HSE06-D3(BJ)//r2SCAN+rVV10 predicts that the reaction [C6H4N3]* + HfCp(NMe2)3 → NMe2* + [C6H4N3]Hf(C5H5)(NMe2)2 (HfCp(NMe2)3 = (cyclopentadienyl)tris(dimethylamido)hafnium) at a full inhibitor layer of benzotriazole (bound by benzotriazole + OH* → C6H4N3* + H2O; 2.1 per nm²) on amorphous SiO₂ surface with an OH density of 4.1 nm⁻² (1.45 nm² cell) (remark: not checked against measurements; an unconfirmed saddle; one patch of a glass that a learned potential made; the slab has a lower form) has a transition-state energy (relative to the separated reactants) of 0.15 eV and an activation barrier (from the adsorbed state) of 1.23 eV.